Computed values

NiVTe5 in Cmcm; r2SCAN+rVV10; Fermi-level DOS projected onto Ni 3d orbitals (per eV per Ni atom): 0.19; Fermi-level DOS projected onto V 3d orbitals (per eV per V atom): 0.65; Fermi-level DOS projected onto Te 5s orbitals (per eV per Te atom): 0.011; Fermi-level DOS projected onto Te 5p orbitals (per eV per Te atom): 0.26
YIrBN in P4/nmm, tetragonal; r²SCAN; Fermi-level DOS projected onto Y 4d orbitals (per eV per Y atom): 0.14; Fermi-level DOS projected onto Ir 5d orbitals (per eV per Ir atom): 0.27; Fermi-level DOS projected onto B 2p orbitals (per eV per B atom): 0.048; Fermi-level DOS projected onto N 2p orbitals (per eV per N atom): 0.027
ScTaN2 in P63/mmc; r²SCAN; Fermi-level DOS projected onto Sc 3d orbitals (per eV per Sc atom): 0.018; Fermi-level DOS projected onto Ta 5d orbitals (per eV per Ta atom): 0.002; Fermi-level DOS projected onto N 2p orbitals (per eV per N atom): 0.002
Ag2NiCr2Se6 in C2/m, monoclinic; r²SCAN; Fermi-level DOS projected onto Ag 4d orbitals (per eV per Ag atom): 0.025; Fermi-level DOS projected onto Ni 3d orbitals (per eV per Ni atom): 0.34; Fermi-level DOS projected onto Cr 3d orbitals (per eV per Cr atom): 0.065; Fermi-level DOS projected onto Se 4p orbitals (per eV per Se atom): 0.14
AgAu4Zn2Al in R-3m, rhombohedral; r²SCAN; Fermi-level DOS projected onto Ag 4d orbitals (per eV per Ag atom): 0.041; Fermi-level DOS projected onto Au 5d orbitals (per eV per Au atom): 0.064; Fermi-level DOS projected onto Zn 3d orbitals (per eV per Zn atom): 0.005; Fermi-level DOS projected onto Al 3p orbitals (per eV per Al atom): 0.32
BaAgZn2 in Pmmn; r²SCAN; Fermi-level DOS projected onto Ba 5d orbitals (per eV per Ba atom): 0.98; Fermi-level DOS projected onto Ag 4d orbitals (per eV per Ag atom): 0.041; Fermi-level DOS projected onto Zn 3d orbitals (per eV per Zn atom): 0.007
Ca5Au2Ga2 in Cmce, orthorhombic; r²SCAN; Fermi-level DOS projected onto Ca 3d orbitals (per eV per Ca atom): 0.52; Fermi-level DOS projected onto Au 5d orbitals (per eV per Au atom): 0.030; Fermi-level DOS projected onto Ga 4s orbitals (per eV per Ga atom): 0.040; Fermi-level DOS projected onto Ga 4p orbitals (per eV per Ga atom): 0.83
Ag2HgGeTe2S2 in Fmm2, orthorhombic; r2SCAN+rVV10; Fermi-level DOS projected onto S 3p orbitals (per eV per S atom): 0.001
Ti3NiRu2 in P4/mmm, tetragonal; r²SCAN; Fermi-level DOS projected onto Ti 3d orbitals (per eV per Ti atom): 0.54; Fermi-level DOS projected onto Ni 3d orbitals (per eV per Ni atom): 0.31; Fermi-level DOS projected onto Ru 4d orbitals (per eV per Ru atom): 0.15
YbOsB4 in Pbam, orthorhombic; r²SCAN; Fermi-level DOS projected onto Yb 5d orbitals (per eV per Yb atom): 0.11; Fermi-level DOS projected onto Yb 4f orbitals (per eV per Yb atom): 1.22; Fermi-level DOS projected onto Os 5d orbitals (per eV per Os atom): 0.57; Fermi-level DOS projected onto B 2p orbitals (per eV per B atom): 0.084
VZn2 in I4/mmm, tetragonal; r²SCAN; Fermi-level DOS projected onto V 3d orbitals (per eV per V atom): 0.60; Fermi-level DOS projected onto Zn 3d orbitals (per eV per Zn atom): 0.006
YPdGa5 in P4/mmm, tetragonal; r²SCAN; Fermi-level DOS projected onto Y 4d orbitals (per eV per Y atom): 0.42; Fermi-level DOS projected onto Pd 4d orbitals (per eV per Pd atom): 0.20; Fermi-level DOS projected onto Ga 4s orbitals (per eV per Ga atom): 0.089; Fermi-level DOS projected onto Ga 4p orbitals (per eV per Ga atom): 0.25
Cu2PdGeS4 in I-42m, tetragonal; r²SCAN; Fermi-level DOS projected onto Cu 3d orbitals (per eV per Cu atom): 0.38; Fermi-level DOS projected onto Pd 4d orbitals (per eV per Pd atom): 1.21; Fermi-level DOS projected onto Ge 4s orbitals (per eV per Ge atom): 0.019; Fermi-level DOS projected onto Ge 4p orbitals (per eV per Ge atom): 0.047; Fermi-level DOS projected onto S 3p orbitals (per eV per S atom): 0.51
Mn5Rh6Si in Immm, orthorhombic; r²SCAN; Fermi-level DOS projected onto Mn 3d orbitals (per eV per Mn atom): 0.27; Fermi-level DOS projected onto Rh 4d orbitals (per eV per Rh atom): 0.52; Fermi-level DOS projected onto Si 3p orbitals (per eV per Si atom): 0.18
SrLaRh2N2 in P-4m2, tetragonal; r²SCAN; Fermi-level DOS projected onto Sr 4d orbitals (per eV per Sr atom): 0.15; Fermi-level DOS projected onto La 5d orbitals (per eV per La atom): 0.19; Fermi-level DOS projected onto La 4f orbitals (per eV per La atom): 0.045; Fermi-level DOS projected onto Rh 4d orbitals (per eV per Rh atom): 0.49; Fermi-level DOS projected onto N 2p orbitals (per eV per N atom): 0.24
PrPdAl in P-62m, hexagonal; r²SCAN; Fermi-level DOS projected onto Pr 5d orbitals (per eV per Pr atom): 0.76; Fermi-level DOS projected onto Pd 4d orbitals (per eV per Pd atom): 0.19; Fermi-level DOS projected onto Al 3p orbitals (per eV per Al atom): 0.62